At the r²SCAN level, Ti substituting for Ni at the coincidence interface of Si-terminated NiSi2(111) with O-terminated α-quartz SiO2(0001) (substituting for Ni 1.3 Å from the interface plane, one solute atom per 0.88 nm², matched at 7:4 surface cells, rotated by 19.1°, SiO2 strained by 2.4% and 2.4%) (remark: not checked against measurements; an idealized interface, with no sites tried inside the SiO2; the partner has distorted; the two sides sheared, so it depends on the coverage) shows a segregation energy from its most stable form, off the lattice sites beside an empty Ni site, in bulk NiSi2 (negative if bound) of -1.95 eV.